First-principles data

La3Sn4 [Cmcm], 119Sn Mössbauer spectrum
functional: DFT (r2SCAN)
site-averaged isomer shift δ_IS (CaSnO3 or SnO2 reference): 2.10 mm/s

KGd2CuS4 (potassium gadolinium copper sulfide) [Cmcm]
functional: DFT (r2SCAN)
C11: 119 GPa
C12: 33.3 GPa
C13: 25.2 GPa
C22: 82.3 GPa
C23: 39.4 GPa
C33: 104 GPa

La2Ir4SnSb3 (lanthanum iridium tin antimonide) [P-4m2]
functional: DFT (r2SCAN)
D(E_F): 0.62 per eV per atom

intermetallic YNi2Ga3 [P6/mmm]
functional: DFT (r2SCAN)
interband part of Im ε(ω) at a photon energy of 0.5 eV: 73
interband part of Im ε(ω) at a photon energy of 0.75 eV: 62
interband part of Im ε(ω) at a photon energy of 1 eV: 42
interband part of Im ε(ω) at a photon energy of 1.25 eV: 37
interband part of Im ε(ω) at a photon energy of 1.5 eV: 31
interband part of Im ε(ω) at a photon energy of 2 eV: 17

PuGa3 [P63/mmc]
functional: DFT (r2SCAN)
mean atomic volume: 19 Å³ per atom

Rb2Pd2NpSe4 (rubidium palladium neptunium selenide) [C2/m]
functional: r2SCAN+rVV10
mean atomic volume: 27 Å³ per atom

intermetallic Sc4Pd3Au [R-3m]
functional: DFT (r2SCAN)
Sc 3d partial density of states at the Fermi level per eV per Sc atom: 0.68
Pd 4d partial density of states at the Fermi level per eV per Pd atom: 0.19
Au 5d partial density of states at the Fermi level per eV per Au atom: 0.089

intermetallic YPd2In7 [I4/mmm]
functional: DFT (r2SCAN)
interband part of Im ε(ω) at a photon energy of 0.5 eV: 65
interband part of Im ε(ω) at a photon energy of 0.75 eV: 40
interband part of Im ε(ω) at a photon energy of 1 eV: 39
interband part of Im ε(ω) at a photon energy of 1.25 eV: 33
interband part of Im ε(ω) at a photon energy of 1.5 eV: 35
interband part of Im ε(ω) at a photon energy of 2 eV: 25